Calculated properties

Within LAK on r2SCAN geometries, an In atom (bonded to 6 O; 3.38 Å from the defect) at interstitial H (charge -1; as H on metal; nearest metals Zn at 1.8 Å, In at 1.9 Å, Zn at 2.5 Å, In at 3.4 Å and Zn at 3.5 Å) in a-InGaZnO4 cooled at a rate of 3 × 10¹² K/s (remark: such values missed their lab check, which had only other elements; a learned potential made the glass; usually not the lowest form at this charge; includes a lasting rearrangement of the glass) is found to have a quadrupole coupling C_Q of ¹¹⁵In of 217 MHz.
An In atom (neighbours O at 2.06, 2.11, 2.12 and 2.24 Å; H at 1.81 Å; nearest metal Ga at 3.04 Å; 1.81 Å from the defect) at an O vacancy holding two H (charge +2; as one H on metal and a hydroxyl; the missing O was bonded to 3 In; nearest metals In at 1.9 Å, In at 2.1 Å, In at 2.3 Å, In at 3.1 Å and Ga at 3.3 Å) in In-Ga-Zn oxide (amorphous, 2:1:1 metal atomic ratio) was studied in LAK on r2SCAN geometries (remark: such values missed their lab check, which had only other elements; a learned potential made the glass), where its quadrupole coupling C_Q of ¹¹⁵In equals 363 MHz and its field-gradient asymmetry η equals 0.45.
An In atom (bonded to 4 O; to 5 O without the defect; 2.39 Å from the defect) at an O vacancy holding one H (charge +1; as H on metal; the missing O was bonded to 3 In; nearest metals In at 1.9 Å, In at 2.3 Å, In at 2.4 Å, In at 3.4 Å and In at 4.0 Å) in glassy In2O3 was studied in LAK on r2SCAN geometries (remark: such values missed their lab check, which had only other elements; a learned potential made the glass), where its quadrupole coupling C_Q of ¹¹⁵In equals 245 MHz.
Within r2SCAN, an In atom (bonded to 5 O; 3.06 Å from the defect) at an O vacancy (charge +2; the missing O was bonded to 2 In and 1 Zn; nearest metals In at 2.3 Å, In at 2.4 Å, Zn at 2.8 Å, In at 2.8 Å and In at 3.1 Å) in In-Ga-Zn oxide (amorphous, 2:1:2 metal atomic ratio) (remark: such values missed their lab check, which had only other elements; a learned potential made the glass) is found to have a quadrupole coupling C_Q of ¹¹⁵In of -230 MHz and a field-gradient asymmetry η of 0.86.
An In atom (bonded to 6 O; 3.45 Å from the defect) at interstitial H (charge +1; as a hydroxyl; nearest metals In at 2.6 Å, In at 2.6 Å, In at 2.9 Å, In at 3.2 Å and Ga at 3.4 Å) in amorphous indium-gallium oxide (2:1 In:Ga) was studied in LAK on r2SCAN geometries (remark: such values missed their lab check, which had only other elements; a learned potential made the glass), where its quadrupole coupling C_Q of ¹¹⁵In equals 167 MHz.
An In atom (bonded to 6 O at 2.11 to 2.45 Å) in amorphous indium-gallium oxide (3:1 In:Ga) (non-defective cell, melt-quench realization 4) was studied in HSE06 on r2SCAN geometries (remark: such values missed their lab check, which had only other elements; a learned potential made the glass), where its quadrupole coupling C_Q of ¹¹⁵In equals -126 MHz.
An In atom (bonded to 5 O at 2.05 to 2.18 Å) in In-Ga-Zn oxide (amorphous, 1:3:2 metal atomic ratio) (non-defective cell, melt-quench realization 2) was studied in HSE06 on r2SCAN geometries (remark: such values missed their lab check, which had only other elements; a learned potential made the glass), where its quadrupole coupling C_Q of ¹¹⁵In equals 190 MHz.
Within LAK on r2SCAN geometries, an In atom (bonded to 4 O; to 5 O without the defect; 2.71 Å from the defect) at an O vacancy (charge 0; the missing O was bonded to 3 In and 1 Ga; nearest metals Ga at 1.6 Å, In at 1.8 Å, In at 2.4 Å, In at 2.7 Å and In at 3.4 Å) in In-Ga-Zn oxide (amorphous, 3:1:1 metal atomic ratio) (remark: such values missed their lab check, which had only other elements; a learned potential made the glass) is found to have a quadrupole coupling C_Q of ¹¹⁵In of 256 MHz.
An In atom (bonded to 5 O; 3.99 Å from the defect) at interstitial H (charge -1; as a hydroxyl; nearest metals In at 2.7 Å, In at 2.8 Å, In at 2.8 Å, Ga at 2.9 Å and Zn at 3.3 Å) in In-Ga-Zn oxide (amorphous, 3:1:2 metal atomic ratio) was studied in HSE06 on r2SCAN geometries (remark: such values missed their lab check, which had only other elements; a learned potential made the glass; it may ionize in a larger cell; metals trap two of the electrons, and in HSE06 such forms are almost never as stable as charge +1), where its quadrupole coupling C_Q of ¹¹⁵In equals 307 MHz.
An In atom (bonded to 5 O and 1 H; to 6 O without the defect; 1.88 Å from the defect) at interstitial H (charge -1; as H on metal; nearest metals Ga at 1.7 Å, In at 1.9 Å, Zn at 2.7 Å, In at 3.1 Å and Zn at 3.2 Å) in In-Ga-Zn oxide (amorphous, 1:1:2 metal atomic ratio) was studied in r2SCAN (remark: such values missed their lab check, which had only other elements; a learned potential made the glass; usually not the lowest form at this charge), where its quadrupole coupling C_Q of ¹¹⁵In equals -215 MHz and its field-gradient asymmetry η equals 0.48.
Within r2SCAN, an In atom (bonded to 5 O at 2.06 to 2.24 Å) in amorphous In-Zn oxide (In:Zn = 1:1) (defect-free, quenched sample 2) (remark: such values missed their lab check, which had only other elements; a learned potential made the glass) is found to have a quadrupole coupling C_Q of ¹¹⁵In of 293 MHz and a field-gradient asymmetry η of 0.86.
Within HSE06 on r2SCAN geometries, an In atom (bonded to 5 O; 4.00 Å from the defect) at an O vacancy holding one H (charge +1; as H on metal; the missing O was bonded to 2 In and 2 Zn; nearest metals Zn at 1.7 Å, In at 2.5 Å, In at 2.7 Å, Zn at 2.8 Å and Ga at 3.1 Å) in In-Ga-Zn oxide (amorphous, 5:1:3 metal atomic ratio) (remark: such values missed their lab check, which had only other elements; a learned potential made the glass; includes a lasting rearrangement of the glass) is found to have a quadrupole coupling C_Q of ¹¹⁵In of 125 MHz.
Within r2SCAN, an In atom (bonded to 5 O at 2.07 to 2.16 Å) in amorphous indium-zinc oxide (1:3 In:Zn) (non-defective cell, melt-quench realization 2) (remark: such values missed their lab check, which had only other elements; a learned potential made the glass) is found to have a quadrupole coupling C_Q of ¹¹⁵In of 100 MHz and a field-gradient asymmetry η of 0.59.
Within LAK on r2SCAN geometries, an In atom (bonded to 5 O; 3.65 Å from the defect) at an O vacancy holding one H (charge -1; as H on metal; the missing O was bonded to 1 Ga and 2 Zn; nearest metals Ga at 1.5 Å, Zn at 1.7 Å, Zn at 1.8 Å, Zn at 2.7 Å and Ga at 3.3 Å) in In-Ga-Zn oxide (amorphous, 1:3:6 metal atomic ratio) (remark: such values missed their lab check, which had only other elements; a learned potential made the glass; metals trap two of the electrons, and in HSE06 such forms are almost never as stable as charge +1; the sign means little, as η is near 1) is found to have a quadrupole coupling C_Q of ¹¹⁵In of -128 MHz.
Within HSE06 on r2SCAN geometries, an In atom (bonded to 5 O at 2.00 to 2.51 Å) in In-Ga-Zn oxide (amorphous, 3:2:1 metal atomic ratio) (non-defective cell, melt-quench realization 1) (remark: such values missed their lab check, which had only other elements; a learned potential made the glass) is found to have a quadrupole coupling C_Q of ¹¹⁵In of -360 MHz.
An In atom (bonded to 5 O and 1 H; to 5 O without the defect; 2.05 Å from the defect) at interstitial H (charge -1; as H on metal; nearest metals In at 1.8 Å, In at 2.0 Å, Zn at 3.0 Å, Zn at 3.0 Å and Zn at 3.2 Å) in In-Ga-Zn oxide (amorphous, 1:1:4 metal atomic ratio) was studied in r2SCAN (remark: such values missed their lab check, which had only other elements; a learned potential made the glass; usually not the lowest form at this charge; includes a lasting rearrangement of the glass), where its quadrupole coupling C_Q of ¹¹⁵In equals -245 MHz and its field-gradient asymmetry η equals 0.18.
An In atom (bonded to 5 O; 3.12 Å from the defect) at interstitial H (charge -1; as a hydroxyl; nearest metals Zn at 2.6 Å, In at 2.7 Å, In at 2.8 Å, Zn at 2.9 Å and In at 3.1 Å) in amorphous In-Zn oxide (In:Zn = 2:1) was studied in HSE06 on r2SCAN geometries (remark: such values missed their lab check, which had only other elements; a learned potential made the glass; it may ionize in a larger cell; metals trap two of the electrons, and in HSE06 such forms are almost never as stable as charge +1), where its quadrupole coupling C_Q of ¹¹⁵In equals 216 MHz.
An In atom (bonded to 5 O at 2.11 to 2.21 Å) in In-Ga-Zn oxide (amorphous, 2:1:3 metal atomic ratio) (non-defective cell, melt-quench realization 2) was studied in HSE06 on r2SCAN geometries (remark: such values missed their lab check, which had only other elements; a learned potential made the glass), where its quadrupole coupling C_Q of ¹¹⁵In equals -119 MHz.
An In atom (bonded to 5 O at 2.07 to 2.25 Å) in amorphous In-Ga-Zn oxide (In:Ga:Zn = 2:2:1) (defect-free, quenched sample 1) was studied in LAK on r2SCAN geometries (remark: such values missed their lab check, which had only other elements; a learned potential made the glass), where its quadrupole coupling C_Q of ¹¹⁵In equals 307 MHz.
An In atom (bonded to 6 O at 2.09 to 2.28 Å) in amorphous In-Ga oxide (In:Ga = 1:1) (defect-free, quenched sample 4) was studied in r2SCAN (remark: such values missed their lab check, which had only other elements; a learned potential made the glass), where its quadrupole coupling C_Q of ¹¹⁵In equals 228 MHz and its field-gradient asymmetry η equals 0.63.
An In atom (bonded to 7 O; to 5 O without the defect; 3.96 Å from the defect) at an O vacancy holding two H (charge 0; as two H on metals; the missing O was bonded to 3 In and 1 Zn; nearest metals In at 2.1 Å, In at 2.2 Å, Zn at 2.3 Å, In at 3.1 Å and In at 3.2 Å) in amorphous In-Ga-Zn oxide (In:Ga:Zn = 10:1:1) was studied in HSE06 on r2SCAN geometries (remark: such values missed their lab check, which had only other elements; a learned potential made the glass; the sign means little, as η is near 1), where its quadrupole coupling C_Q of ¹¹⁵In equals -187 MHz.
Within r2SCAN with semicore states, an In atom (bonded to 6 O at 2.08 to 2.33 Å) (the lower in coupling of 2 such) in In-Ga-Zn oxide (amorphous, 5:1:6 metal atomic ratio) (non-defective cell, melt-quench realization 3) (remark: such values missed their lab check, which had only other elements; a learned potential made the glass) is found to have a quadrupole coupling C_Q of ¹¹⁵In of -252 MHz.